Computed values

[RPBE on r²SCAN geometries] substitutional Pt on the Ta site in amorphous Ta₅₀N₃₂O₁₈, arithmetic mean over sites (remark: not checked against measurements; a learned potential made the glass; only 2 sites gave a value; sites were chosen for an easy hop of the host's atom): binding energy to a neighbouring Ta vacancy (positive if they attract) = -0.04 eV, activation energy of the vacancy hop relative to Ta's own (barrier difference less binding) = 0.66 eV
[PBEsol on r²SCAN geometries] substitutional Sb on the Ta site in amorphous Ta₇₅Si₂₅, arithmetic mean over sites (remark: not checked against measurements; a learned potential made the glass; only 2 sites gave a value; sites were chosen for an easy hop of the host's atom): binding energy to a neighbouring Ta vacancy (positive if they attract) = 0.30 eV